Calculations on Ta3WMo2(101) surface (P4/mmm) (6.1 Å slab) with PBEsol yield an electronic density of states near the Fermi level (within about 0.2 eV) of 0.862 states/eV per atom.
With HSE12s, we obtain for YNiZn3 (P21/m) an electronic density of states near the Fermi level (within about 0.2 eV) of 0.508 states/eV per atom.
With BEEF-vdW, we obtain for the (100) surface of Th2Pd2In (P4/mbm) (15.6 Å film) an electronic density of states near the Fermi level (within about 0.2 eV) of 0.881 states/eV per atom.
With r²SCAN, we obtain for a thin film exposing the (10-11) face of YSi2 (approximately 8 Å thick, with Ga on the outermost Si sites) an electronic density of states near the Fermi level (within about 0.2 eV) of 0.381 states/eV per atom.
With r²SCAN, we obtain for Ca2Mn2P2N(010) surface (C2/m) (5.5 Å slab) an electronic density of states near the Fermi level (within about 0.2 eV) of 0.382 states/eV per atom, a spin polarization ratio near the Fermi energy of -13.38 % and a maximum site-projected spin moment of 2.664 Bohr magnetons.
With r²SCAN, we obtain for hexagonal U2N3(0001) surface (11.3 Å slab) an electronic density of states near the Fermi level (within about 0.2 eV) of 0.609 states/eV per atom, a spin polarization ratio near the Fermi energy of 99.99 % and a maximum site-projected spin moment of 1.608 Bohr magnetons.
With HSE06, we obtain for the (10-10) surface of Zr6GeBi2 (P-62m) (13.2 Å film) an electronic density of states near the Fermi level (within about 0.2 eV) of 0.585 states/eV per atom.
With r²SCAN, we obtain for a thin film exposing the (110) face of CeC2 (approximately 10 Å thick, with La on the outermost Ce sites) an electronic density of states near the Fermi level (within about 0.2 eV) of 0.800 states/eV per atom.